## otherwise clean Si(001)-2×1, reaction CH3* → CH2* + H* (decomposition of an adsorbed fragment; the group's H moves to a surface Si atom that is bonded to its site, and its C atom bonds to a surface Si atom that is bonded to its site) at neighbouring atoms of two dimers in one row (Si-CH3 and Si-H), 2.36 nm² cell
r2SCAN+rVV10 results
remark: not checked against measurements
reaction energy (to the product, at the best site found): -0.07 eV

## a-InGaZnO4 at a surface coverage of 6.9 OH/nm², reaction O-H* + InCp → O-In* + CpH (first ligand exchange), A_cell = 1.16 nm²
HSE06-D3(BJ)//r2SCAN+rVV10 results
remark: not checked against measurements; one patch of a glass that a learned potential made
ΔE from infinitely separated reactants to infinitely separated products: -0.25 eV
relative energy of the adsorbed product state before desorption (separated reactants = 0): -0.80 eV
energy cost of releasing the product molecule from the surface into the gas phase: 0.56 eV